DFT (PBEsol) predicts that Sc2GaAlO6 (scandium gallium aluminum oxide) [P-6m2, No. 187] (+2.4% uniaxial strain along [11-20], other dimensions held) has a theoretical E_g^dir of 3.245 eV.